Calculated properties

r2SCAN+U gives LiUOsO6 in R3 a theoretical density of 7.90 g/cm^3.
DFT (r2SCAN) gives MoNiBe in Cmcm a theoretical density of 8.16 g/cm^3, a ΔE vs. competing phases of 91 meV per atom, an E_coh of 4.91 eV/atom and an electronic DOS g(EF) of 1.00 per eV per atom.
DFT-PBE gives YSc3O6 in C2/c a theoretical density of 3.81 g/cm^3, a ΔE vs. competing phases of 115 meV per atom and an E_coh of 6.97 eV/atom.
r2SCAN+rVV10 predicts that cubic K3Bi in Fm-3m has a theoretical density of 3.49 g/cm^3, a ΔE vs. competing phases of -111 meV per atom and an E_coh of 1.83 eV/atom. Experiment gives K3Bi (hexagonal, P63/mmc) a density of 2.98 g/cm³ (calculated (X-ray) density).
r2SCAN+rVV10 predicts that TlGaAlF7 in C2/m has a theoretical density of 5.48 g/cm^3, a ΔE vs. competing phases of 26 meV per atom and an E_coh of 4.67 eV/atom.
r2SCAN+U gives Li2NiSiO4 in Fmm2 a theoretical density of 3.42 g/cm^3 and a ΔE vs. competing phases of 61 meV per atom.
DFT-PBE predicts that Cs2PtBi2 in Cmcm has a theoretical density of 6.71 g/cm^3 and an E_coh of 2.78 eV/atom.
r2SCAN+rVV10 gives ArCr2CCl2 in P-3m1 a theoretical density of 3.69 g/cm^3, a ΔE vs. competing phases of 21 meV per atom and an E_coh of 3.70 eV/atom.
DFT (r2SCAN) predicts that Sc2Al in I4/mmm has a theoretical density of 3.04 g/cm^3, a ΔE vs. competing phases of 54 meV per atom, an E_coh of 4.20 eV/atom and an electronic DOS g(EF) of 0.54 per eV per atom.
DFT (r2SCAN) predicts that MnB2S4 in I-4 has a theoretical density of 2.97 g/cm^3, a ΔE vs. competing phases of 43 meV per atom and an E_coh of 4.55 eV/atom.
r2SCAN+rVV10 gives RbCr2OSe2 in P4/mmm a theoretical density of 5.03 g/cm^3, a ΔE vs. competing phases of 21 meV per atom, an E_coh of 4.17 eV/atom and an electronic DOS g(EF) of 0.31 per eV per atom.
DFT (r2SCAN) predicts that alpha-Zr in P63/mmc has a theoretical density of 6.45 g/cm^3, a ΔE vs. competing phases of 12 meV per atom, an E_coh of 5.68 eV/atom and an electronic DOS g(EF) of 0.76 per eV per atom. As measured, Zr (P63/mmc) has a density of 6.49 g/cm³ (hexagonal) and a cohesive energy of 611 kJ/mol (298 K).
DFT (r2SCAN) gives AlP3O9 in R32 a theoretical density of 2.17 g/cm^3, a ΔE vs. competing phases of 5 meV per atom and an E_coh of 5.57 eV/atom. Experiment gives AlP3O9 (phase not stated) a density of 2.78 g/cm³ (298 K).
r2SCAN+rVV10 predicts that Ge3O4F4 in Cm has a theoretical density of 4.64 g/cm^3, a ΔE vs. competing phases of 40 meV per atom and an E_coh of 4.64 eV/atom.
DFT (r2SCAN) predicts that Gd2LuH3S3 in P-6m2 has a theoretical density of 7.17 g/cm^3, a ΔE vs. competing phases of 18 meV per atom and an E_coh of 4.85 eV/atom.
DFT-PBE predicts that YPdIn in P-62m has a theoretical density of 7.75 g/cm^3, a ΔE vs. competing phases of -43 meV per atom, an E_coh of 4.23 eV/atom and an electronic DOS g(EF) of 0.84 per eV per atom.